ruthenium monosilicide (RuSi) (Pm-3m, #221), in shear on (110) along [001], other stresses relaxed by r2SCAN → bond distance r_Ru–Si (bond with the largest elongation, shear strain 0%) 2.523 Å, bond distance r_Ru–Si (bond with the largest elongation, shear strain 1.4%) 2.540 Å, bond distance r_Ru–Si (bond with the largest elongation, shear strain 3.5%) 2.566 Å, bond distance r_Ru–Si (bond with the largest elongation, shear strain 7%) 2.615 Å, bond distance r_Ru–Si (bond with the largest elongation, shear strain 10.5%) 2.672 Å
amorphous Si₃N₄ substrate covered with NH₂ at 4.3 per nm² and NH at 4.3 per nm², etch step (*N)2SiF2 + HF(g) → (*N)SiF3 + *NH (HF breaking the Si-N back bond, with a neighbouring group of the surface as the proton's relay; once the site has reacted with 1 HF), at the Si that starts bonded to F at 1.59, F at 1.60, N at 1.72 and N at 1.73 Å, whose 1.73 Å bond breaks, 1.16 nm² cell by HSE06-D3(BJ)//r2SCAN+rVV10 (remark: not checked against measurements; its edge-sharing tetrahedra may be unusually reactive; one patch of a glass that a learned potential made; one site of one small amorphous model; the surface is metastable, as it has a lower form) → product energy relative to the separated reactants -1.24 eV
trimolybdenum silicide (Mo₃Si) (Pm-3n, #223), Si-site Zr by RPBE on r2SCAN geometries (remark: not checked against measurements) → solution energy of Zr relative to bulk Zr and bulk Si 2.48 eV
bare β-Ga₂O₃(010), ordered monolayer of the alcohol C4H10O (R-OH → RO* + H*, R = butyl, H* on a surface anion), 1.46 molecules per nm², 1 per cell by rev-vdW-DF2 (remark: not checked against measurements; the uncoated surface has a lower, rebuilt form; includes a rearrangement of the surface) → energy of reaction per attached molecule starting from the unfunctionalised substrate and the gas (negative if downhill) -2.75 eV, ΔE_rxn per unit area (vs uncoated surface + gas, negative if exothermic) -4.0 eV/nm²
Si–Si bond cleavage by water in the Si cluster model Si(OH)₃-Si(SiH₃)₃ in the aqueous phase, 3 further explicit waters, in pure water, associative path by ωB97M-V/SMD//B3LYP-D4 (remark: this method missed its lab check) → Gibbs free energy of activation ΔG‡ at 25 °C for the greatest climb from the reactants or any previously reached minimum 67.3 kJ mol⁻¹, log₁₀(k_TST/s⁻¹) per bond (pure H₂O, 25 °C) 1.0
wurtzite aluminum nitride, Al-site Y complexed with N-site O, charge 0, spin 1/2, about C1 symmetry, nucleus: O with 3 Al at 1.83 to 2.01 Å and 1 Y at 2.22 Å, part of the defect, 2.01 Å from the atom with the most spin by HSE06 (remark: this charge is never the stable one) → PAW-sphere p spin population of the atom 0.034 electrons
gaseous MoH2Cl2 by PW6B95-D3(BJ)//ωB97X-D3(BJ) (remark: the singlet is spin-contaminated, so the true gap may be twice this) → singlet energy relative to the triplet 32.8 kJ mol⁻¹
zirconium nitride (ZrN) (Fm-3m, #225), in tension along [211], other stresses relaxed by PBEsol (remark: not checked against measurements) → critical engineering strain εc at peak tensile stress 17.5 %
a-GaZnO (Ga:Zn = 1:2), Ga atom (with a share of the trapped electrons; neighbours O at 1.89, 1.91 and 1.99 Å; nearest metal Zn at 2.37 Å; 4.7 Å from the defect) at interstitial H (charge -1; as a hydroxyl; nearest metals Zn at 2.4 Å, Zn at 2.5 Å, Zn at 2.6 Å, Zn at 2.6 Å and Ga at 3.2 Å) by LAK ΔSCF on r2SCAN geometries (remark: not checked against measurements; a learned potential made the glass; metals trap two of the electrons, and in HSE06 such forms are almost never as stable as charge +1; includes a lasting rearrangement of the glass; without the cell's charged background, about 0.2 eV higher per unit of positive charge) → EB(Ga 2p) − ⟨EB(Ga 2p, defect-free film)⟩ -0.84 eV
sinoite (disilicon dinitride oxide), Si-site Mn, charge -2, spin 5/2, about C1 symmetry, nucleus: Si with 3 N at 1.64 to 1.75 Å and 1 O at 1.65 Å, 3.01 Å from the atom with the most spin, mean of 2 alike by r2SCAN on HSE06 geometries (remark: the isotropic part lacks core polarization) → Si-29 contact hyperfine constant -3.35 MHz, axial component b of the ²⁹Si hyperfine tensor (A∥ = a + 2b) -0.48 MHz
a-InGaO (In:Ga = 1:5), Ga atom (bonded to 4 O at 1.82 to 1.96 Å), defect-free, quenched sample 6 by HSE06 on r2SCAN geometries (remark: such values missed their lab check; a learned potential made the glass) → ⁷¹Ga QCC (C_Q) -20.2 MHz
orthorhombic Sb2Se3 (Pnma), interstitial Al, with the pure elements as reservoirs by r2SCAN+rVV10 with HSE06 band edges (remark: a lower state may be missing; not checked against measurements) → defect formation enthalpy with the Fermi energy at midgap -0.85 eV, most stable charge state with the Fermi level at midgap 3 e
gas-phase dissociative ionization e⁻ + TeH(NEt2) → Te(NEt2) + H⁺ + 2 e⁻ by PBE0-D3(BJ)//ωB97X-D3(BJ) (remark: not checked against measurements) → minimum energy thermochemically required for the reaction at 0 K 16.04 eV
the gas-phase protolysis NiCp(NO) + CH3OH → Ni(CH3O)(NO) + CpH by transition-state theory with Eckart tunneling on ωB97M-V//ωB97X-D3(BJ) (remark: this method missed its lab check on rates; spin-contaminated) → log10 of the per-collision reaction probability at 100 °C in the high-pressure limit -19.1, log10 of the per-collision reaction probability at 200 °C in the high-pressure limit -15.9, log10 of the per-collision reaction probability at 300 °C in the high-pressure limit -13.8, log10 of the per-collision reaction probability at 400 °C in the high-pressure limit -12.3
a-Hf₂Si₂O₅N₂, reaction Si-N + H2 → Si-H + H-N of one molecule with one Si-N bond, at one 1.71 Å bond picked for a low transition state, with the attacked Si bonded to 2 O and 2 N, and the leaving N to 1 Si and 3 Hf at angles of 84°, 123° and 134° to the bond by PBE0-D3(BJ) on r2SCAN+rVV10 geometries (remark: a learned potential made the glass; the attacked bond doesn't fully break; a higher saddle may lie on the way) → calculated E_LUMO − E_HOMO at Γ for the TS cell 4.74 eV
Al₃Ni₂ (P-3m1, #164), vacancy-mediated migration of Ru, on Ni's site, paired with a vacancy of Ni by r2SCAN → Q_Bader(Ru), lowest-energy state -4.12 e, local magnetic moment on Ru in the most stable configuration 0 μ_B, defect relaxation volume in the ground state 4.4 Å³, shortest Ru-Al distance in the lowest-energy state 2.43 Å, shortest Ru-Ni distance in the lowest-energy state 2.77 Å
Al₄AsSb₃ (P-43m, #215), Si in an interstitial position, an ordered alloy, in the growth that favours it most, with chemical potentials relative to the elements of 0 eV for Si by r2SCAN+rVV10 with HSE06 band edges (remark: a lower state may be missing; not checked against measurements) → energy of formation for net charge +2 with the electron chemical potential at the VBM 1.12 eV, energy of formation for net charge +1 with the electron chemical potential at the VBM 2.33 eV, energy of formation for net charge 0 with the electron chemical potential at the VBM 3.16 eV, energy of formation for net charge -1 with the electron chemical potential at the VBM 4.62 eV, energy of formation for net charge -2 with the electron chemical potential at the VBM 6.03 eV, defect formation enthalpy with the Fermi energy at midgap 2.55 eV
amorphous In-Ga-Zn oxide (In:Ga:Zn = 4:1:1), O atom (bonded to 3 In; 3.13 Å from the defect) at interstitial H (charge -1; as H on metal; nearest metals Zn at 1.7 Å, In at 1.9 Å, In at 3.1 Å, Zn at 3.2 Å and In at 3.2 Å) by LAK on r2SCAN geometries (remark: such values missed their lab check; a learned potential made the glass; usually not the lowest form at this charge) → ¹⁷O quadrupole coupling constant (C_Q) 5.08 MHz
HZO (HfZrO₄) (Pc, #7), Hf-site Au, polar orthorhombic phase, Hf and Zr in alternate (001) planes, charge -2, spin 1/2, about C1 symmetry, nucleus: O with 1 Hf at 2.01 Å, 1 Zr at 2.10 Å and 1 Au at 2.16 Å, 2.16 Å from the atom with the most spin by r2SCAN on HSE06 geometries (remark: in a test radical the isotropic part was over 25% off the all-electron value) → ¹⁷O isotropic hyperfine coupling constant -74.1 MHz, A_dip(¹⁷O) (A∥ = A_iso + 2A_dip) -19.0 MHz
bare (111)-oriented copper surface, N atom (bonded to 2 C and Ti, and to Cu of the surface; one of 2 alike) of intact adsorbed Ti(NMe2)4, coverage 0.67 per nm² by r2SCAN ΔSCF on r2SCAN+rVV10 geometries (remark: its lab check passed, but had no case like this) → N 1s BE (vs. EF, one-point calibration to experiment) 398.40 eV
O-site N with added F close to the a-HfO₂/a-In₂O₃ interface, 2.3 Å into the amorphous In2O3 from interface 1 by TASK (remark: one site in one model; a metastable level in HSE06; the glass itself may hold the carrier; includes a wider rearrangement of the stack; an unsure charge correction; its depth differs with its charge; the same calculation in HSE06 missed its lab check) → Fermi level above the amorphous In₂O₃ VBM at which charge states +6 and +5 have equal formation energy 0.67 eV
gas-phase protolysis Ir(acac)(cod) + (CH3)3CNH2 → Ir((CH3)3CNH)(cod) + Hacac, Hacac: acetylacetone (enol), acac: acetylacetonate, cod: 1,5-cyclooctadiene by ωB97X-D3(BJ) → reaction entropy ΔSr (298 K, 1 bar) 14.4 J/(mol K), reaction zero-point energy change ΔE_ZPE -5.8 kJ mol⁻¹
breakdown of Mo(PF₃)₆* into Mo(PF₃)₅* and PF₃* on an Mo(110) surface carrying a preadsorbed H layer of 4.6 atoms per nm², 1.75 nm² cell by harmonic transition-state theory on rev-vdW-DF2 (remark: this method missed its lab check on clean surfaces' barriers; a ligand is bound by another atom than usual; only an estimate, as no saddle converged; may be too fast, as any rise to the separated fragments isn't counted) → log10(kf/s⁻¹) at 200 °C 9.1, log10(kf/s⁻¹) at 300 °C 9.6, log10(kf/s⁻¹) at 400 °C 9.9
α-Al2O3 (R-3c), vanadium (V, which isn't a vacancy) on Al's site, net spin 2 μB at charge 0 and 3 μB at charge -1 by r2SCAN (remark: such values missed their lab check) → emission FWHM at 0 K for electron capture in charge state 0 0.76 eV, photoluminescence linewidth at 0 K for recombination of a valence-band hole with the defect in charge state -1 0.75 eV